## Ba2ZnN2 in I4/mmm, tetragonal, nitrogen-site carbon (C_N)
r²SCAN with HSE06 band edges results
donor level (+1/0) above E_v: 0.52 eV
donor ionization energy (+1/0): 0.76 eV
acceptor ionization energy (0/−1): 0.93 eV
acceptor level (0/−1) below E_c: 0.35 eV

## Ba3Ge2B6O16(001) slab in P-1, triclinic, top layer O, then Ge, O, O and O, from the bulk band edges
r2SCAN results
E_vac − E_VBM: 10.1 eV

## Sr2WO5 in Pnma, (101) surface, ending in 2 O over Sr, from the bulk band edges
r2SCAN results
E_vac − E_VBM: 5.5 eV

## bismuth disulfide(010) slab in C2/m, monoclinic, top layer BiS2, then BiS2, from the bulk band edges
HSE06 results
E_vac − E_VBM: 5.6 eV

## Ba4Mn3ScO12(0001) slab in R-3m, rhombohedral, top layer half a layer of Sc, then 3 O
r2SCAN results
E_vac − E_F: 3.3 eV

## Hf6PtAl2 in P-62m, (10-10) surface, ending in Hf over Al, Hf and Hf and, on the other side, ending in Hf2Pt over Hf
r2SCAN results
averaged surface energy E_surf: 2.04 J m⁻²
mean surface stress (f_xx + f_yy)/2 (tension positive): 3.0 N/m

## RuP2O7 in P-1, (010) surface, ending in PO over O and O and, on the other side, ending in O over O
r2SCAN results
averaged surface energy E_surf: 1.14 J m⁻²
E − E_VBM of occupied surface states: 0.35 eV
depth of empty surface states below the conduction band minimum: 0.13 eV
mean surface stress (f_xx + f_yy)/2 (tension positive): -0.7 N/m

## calcium azide(010) slab in Fddd, orthorhombic, top layer 2 N, then CaN2, from the bulk band edges
r2SCAN results
E_vac − E_VBM: 6.4 eV

## Ba2In5P5 in Pnma, orthorhombic, phosphorus-site germanium (Ge_P), 4c position, (x, y, z) = (0.3, 0.25, 0.12)
HSE06 results
acceptor ionization energy (0/−1): 0.03 eV
acceptor level (0/−1) below E_c: 0.83 eV

## rutile stannic oxide, cobalt hopping between interstitial positions, doubly positive, unpaired electrons: 3
r2SCAN results
remark: this method missed its lab check
ΔE_m ([0 0 1] direction): 0.22 eV

## SnTaO3 in C2, monoclinic, oxygen-site sulfur (S_O), 4c position, (x, y, z) = (0.15, 0.63, 0.34)
r²SCAN with HSE06 band edges results
double donor level (+2/+1) above E_v: 0.06 eV
double donor level (+2/+1) below E_c: 0.00 eV
donor level (+1/0) above E_v: 0.06 eV
donor ionization energy (+1/0): 0.00 eV

## ferroelectric orthorhombic hafnia, interstitial oxygen (O_i)
HSE06 results
transition level (+2/0) above E_v: 0.90 eV
transition level (+2/0) below E_c: 5.18 eV
transition level (0/−2) above E_v: 2.33 eV
transition level (0/−2) below E_c: 3.75 eV

## Al2IrO6 in P42/mnm, (001) surface, ending in AlO2 over IrO2
r2SCAN results
outward displacement of the outermost Al atoms relative to the slab centre: -0.33 Å
outward displacement of the outermost O atoms relative to the slab centre: -0.05 Å

## xifengite (Fe5Si3), dilute Cu dopant
r2SCAN results
remark: it replaces Fe
solution energy referenced to the solute chemical potential at saturation: 0.14 eV
change in volume on solute incorporation: 0.4 Å³ per solute atom

## zinc-blende boron nitride, gallium hopping between interstitial positions, singly positive
RPA+ on HSE06's orbitals results
remark: this method missed its lab check
migration barrier in all three dimensions: 5.54 eV

## Ca3Mg2Cu2Sb4 in P-3m1, (10-10) surface, ending in half a plane of Ca over MgCuSb2, from the bulk band edges
HSE06 results
electron affinity χ: 1.9 eV

## Be2PN3 in Cmc21, O on N's site, site 8b at 0.16 0.17 0.38
HSE06 results
transition level (+1/−1) above E_v: 4.83 eV
transition level (+1/−1) below E_c: 1.50 eV

## Ca2CoRhO6 in P-1, triclinic
r2SCAN results
magnetisation μ_0M: 0.22 T
spin polarization at E_F: -100 %

## cubic yttria, complex of yttrium-site zirconium and a missing yttrium atom (Zr_Y–v_Y)
HSE06 results
binding energy for Zr_Y⁺¹ + v_Y⁻³ -> (Zr_Y–v_Y)⁻² (isolated defects minus complex): 1.07 eV

## AgCuAl2O4 in P-6m2, hexagonal, missing silver atom (v_Ag), at the defect's most favorable μ limit
r²SCAN with HSE06 band edges results
remark: further charges may be stable
ΔH_f (E_F = E_VBM + E_g/2): 0.12 eV

## Ba3Si4 in P42/mnm, (001) surface, ending in half a plane of Ba over Ba
r2SCAN results
outward displacement of the outermost Ba atoms relative to the slab centre: -0.18 Å

## LaRu2RhB2 in Cmmm, (001) surface, ending in Ru2Rh over LaB2 and, on the other side, ending in LaB2 over Ru2Rh
r2SCAN results
averaged surface energy E_surf: 2.22 J m⁻²
mean surface stress (f_xx + f_yy)/2 (tension positive): -1.0 N/m

## Rh2O3(II)-type indium(III) oxide, missing oxygen atom (v_O), 4c site (0, 0.96, 0.25), most favorable growth conditions for this defect
r²SCAN with HSE06 band edges results
remark: further charges may be stable
formation energy at the VBM for charge state +2: -4.21 eV
formation energy at the VBM for charge state +1: -1.79 eV
formation energy at the VBM for charge state 0: 0.67 eV

## orthorhombic distrontium silicide, self-trapped electron polaron
r2SCAN results
remark: no self-trapped carrier was found
self-trapping energy: 0.00 eV